atomic Ru adsorbed on Ru(0001) precovered with 7.9 SiF per nm², 1.02 nm² cell by r2SCAN+rVV10//rev-vdW-DF2 (remark: the same calculation in rev-vdW-DF2 missed its lab check on clean surfaces; the layer has a lower arrangement that the search missed; the search may have missed a lower arrangement of the layer) -> E_f vs. bulk Ru 0.96 eV, adsorption energy difference from the bare surface (positive if weaker) -0.41 eV